Calculated properties

Q: What does r²SCAN+rVV10 give for Y on the Zr sublattice at the 180° domain boundary on (100) in polar orthorhombic ZrO$_2$ (Pca2_1, No. 29) (defect of charge -1 at (0, 0, 0) in paraelectric parent coordinates, one per 51 Å² of wall, tetragonal pattern unreversed, polar layers unshifted) (remark: not checked against measurements; the fixed cell favours places midway through a step; uncorrected for its images' field, which can attract the wall)?
A: The trapping energy of the defect at the domain wall, positive if attractive is 0.062 eV.

Task: estimate the r²SCAN on r²SCAN+rVV10 geometries result for Ca dopant on the Al sublattice at the (11$\bar{2}$0)-plane 180° domain wall in wurtzite AlN (one defect of charge -1 per 107 Å² of armchair inversion boundary) (remark: not checked against measurements; uncorrected for its images' field, which can attract the wall).
Answer: trapping energy of the defect at the domain wall, positive if attractive 0.045 eV and absolute domain-to-domain energy difference of the defect 0.000 eV

Task: estimate the r²SCAN on r²SCAN+rVV10 geometries result for Al dopant on the Zn sublattice at the (21$\bar{3}$0)-plane 180° domain wall in wurtzite ZnO (IDB* structure, kink-kink separation 2.5 cells, kink-mediated wall motion using the existing kinks, defect charge state q = +1, areal density 1/(89 Å²) on the wall) (remark: not checked against measurements; uncorrected for its images' field, which can attract the wall).
Answer: trapping energy of the defect at the domain wall, positive if attractive 0.115 eV and absolute domain-to-domain energy difference of the defect 0.001 eV

Q: What does PBEsol on r²SCAN+rVV10 geometries give for Ta on the Hf sublattice at the 180° domain boundary on (010) in polar orthorhombic HfO$_2$ (Pca2_1, No. 29) (defect of charge +1 at (0, 0, 0) in paraelectric parent coordinates, one per 53 Å² of wall, tetragonal pattern unreversed, polar layers unshifted) (remark: not checked against measurements; uncorrected for its images' field, which can attract the wall)?
A: The trapping energy of the defect at the domain wall, positive if attractive is 0.190 eV and the absolute domain-to-domain energy difference of the defect is 0.001 eV.

Q: What does LDA on r²SCAN+rVV10 geometries give for Al on the Hf sublattice at the 180° domain boundary on (010) in polar orthorhombic HfO$_2$ (Pca2_1, No. 29) (with the tetragonal pattern reversed and the polar layers in register, which is locally Pbca, at +1% biaxial strain across the polar axis, charge -1, defect at (0, 0, 0) of the non-polar parent's cell, one defect per 53 Å² of wall) (remark: not checked against measurements; uncorrected for its images' field, which can attract the wall)?
A: The trapping energy of the defect at the domain wall, positive if attractive is 0.001 eV and the absolute domain-to-domain energy difference of the defect is 0.000 eV.

Q: What does r²SCAN+rVV10 give for N on the O sublattice at the 180° domain boundary on (100) in polar orthorhombic HfO$_2$ (Pca2_1, No. 29) (unflipped tetragonal distortion, zero polar-layer shift across the wall, q = -1, defect at x = 0.25, y = 0.25, z = 0.25 of the nonpolar parent cell, 4-fold O site, areal density 1/(51 Å²) on the wall) (remark: not checked against measurements; the fixed cell favours places midway through a step; uncorrected for its images' field, which can attract the wall)?
A: The trapping energy of the defect at the domain wall, positive if attractive is 0.103 eV.

Task: estimate the LDA on r²SCAN+rVV10 geometries result for Sr in place of Zr at the 180° domain wall on (010) in polar orthorhombic (Pca21) ZrO2 (with the tetragonal pattern kept and the polar layers in register, charge -2, defect at (0, 0, 0) of the non-polar parent's cell, one defect per 54 Å² of wall) (remark: not checked against measurements; the periodic cell distorts the wall's potential step; the wall slides freely from some places; uncorrected for its images' field, which can attract the wall).
Answer: trapping energy of the defect at the domain wall, positive if attractive 0.269 eV

Q: What does r²SCAN+rVV10 give for Mg dopant on the Al sublattice at the (21$\bar{3}$0)-plane 180° domain wall in wurtzite AlN (inversion domain boundary (IDB*) stepping via migration of its kinks, kink spacing 2½ cells, +4% biaxial strain normal to the polar axis, q = -1, 83 Å² of wall per defect) (remark: not checked against measurements; uncorrected for its images' field, which can attract the wall)?
A: The trapping energy of the defect at the domain wall, positive if attractive is 0.124 eV and the absolute domain-to-domain energy difference of the defect is 0.000 eV.

Task: estimate the HSE06 on r²SCAN+rVV10 geometries result for wurtzite AlN with a proton bonded to N at its 180° (10$\bar{1}$0) domain wall (zigzag inversion domain wall IDB*, defect charge +1, one defect in every 185 Å² of wall plane) (remark: not checked against measurements; uncorrected for its images' field, which can attract the wall).
Answer: trapping energy of the defect at the domain wall, positive if attractive 0.541 eV and absolute domain-to-domain energy difference of the defect 0.000 eV

Task: estimate the LDA on r²SCAN+rVV10 geometries result for Si in place of Hf at the head-to-tail 90° domain wall on (011) in polar orthorhombic (Pca21) HfO2 (a twin that exchanges b and c, by the operation (a,c,b), charge 0, defect at (0, 0, 0) of the non-polar parent's cell, one defect per 74 Å² of wall) (remark: not checked against measurements; the wall slides freely from some places).
Answer: trapping energy of the defect at the domain wall, positive if attractive 0.547 eV

Q: What does LDA on r²SCAN+rVV10 geometries give for Sc in place of Al at the 180° domain wall on (21-30) in wurtzite AlN (an IDB* with a kink every 2½ cells, whose step moves those kinks, at +2% biaxial strain across the polar axis, charge 0, one defect per 82 Å² of wall) (remark: not checked against measurements)?
A: The trapping energy of the defect at the domain wall, positive if attractive is 0.138 eV and the absolute domain-to-domain energy difference of the defect is 0.000 eV.

Q: What does PBEsol on r²SCAN+rVV10 geometries give for Zn in place of Al at the 180° domain wall on (11-20) in wurtzite AlN (the armchair inversion boundary, charge -1, one defect per 107 Å² of wall) (remark: not checked against measurements; uncorrected for its images' field, which can attract the wall)?
A: The trapping energy of the defect at the domain wall, positive if attractive is 0.012 eV and the absolute domain-to-domain energy difference of the defect is 0.000 eV.

Q: What does HSE06 on r²SCAN+rVV10 geometries give for a vacancy of Ga at the 180° domain wall on (21-30) in wurtzite GaN (an IDB* with a kink every 2½ cells, whose step moves those kinks, charge -3, one defect per 87 Å² of wall) (remark: not checked against measurements; uncorrected for its images' field, which can attract the wall)?
A: The trapping energy of the defect at the domain wall, positive if attractive is 0.582 eV and the absolute domain-to-domain energy difference of the defect is 0.000 eV.

Task: estimate the r²SCAN+rVV10 result for an O vacancy at the 180° domain boundary on the (010) plane in polar Pca2₁ Hf$_{0.5}$Zr$_{0.5}$O$_2$ (with the tetragonal pattern reversed and the polar layers in register, which is locally Pbca, cations ordered in planes that alternate along c, at +1% biaxial strain across the polar axis, charge +2, defect at (0.25, 0.25, 0.25) of the non-polar parent's cell, 4-fold O site, one defect per 53 Å² of wall) (remark: not checked against measurements; uncorrected for its images' field, which can attract the wall).
Answer: trapping energy of the defect at the domain wall, positive if attractive 0.001 eV and absolute domain-to-domain energy difference of the defect 0.076 eV

Task: estimate the HSE06 on r²SCAN+rVV10 geometries result for Y in place of Al at the 180° domain wall on (10-10) in wurtzite AlN (the zigzag inversion boundary IDB*, at +4% biaxial strain across the polar axis, charge 0, one defect per 94 Å² of wall) (remark: not checked against measurements).
Answer: trapping energy of the defect at the domain wall, positive if attractive 0.198 eV and absolute domain-to-domain energy difference of the defect 0.000 eV

Task: estimate the r²SCAN on r²SCAN+rVV10 geometries result for Nb in place of Ti at the 180° domain wall on (110) in tetragonal PbTiO3 (with a and b clamped to SrTiO3, charge +1, defect at (0.5, 0.5, 0.5) of the non-polar parent's cell, one defect per 91 Å² of wall) (remark: not checked against measurements; uncorrected for its images' field, which can attract the wall).
Answer: trapping energy of the defect at the domain wall, positive if attractive 0.061 eV and absolute domain-to-domain energy difference of the defect 0.000 eV

Q: What does HSE06 on r²SCAN+rVV10 geometries give for In in place of Al at the 180° domain wall on (11-20) in wurtzite AlN (the armchair inversion boundary, charge 0, one defect per 107 Å² of wall) (remark: not checked against measurements)?
A: The trapping energy of the defect at the domain wall, positive if attractive is 0.015 eV and the absolute domain-to-domain energy difference of the defect is 0.000 eV.

Task: estimate the LDA on r²SCAN+rVV10 geometries result for F in place of O at the head-to-tail 90° domain wall on (101) in tetragonal PbTiO3 (charge +1, defect at (0.5, 0.5, 0) of the non-polar parent's cell, one defect per 89 Å² of wall) (remark: not checked against measurements; the periodic cell distorts the wall's potential step; uncorrected for its images' field, which can attract the wall).
Answer: trapping energy of the defect at the domain wall, positive if attractive 0.178 eV and absolute domain-to-domain energy difference of the defect 0.053 eV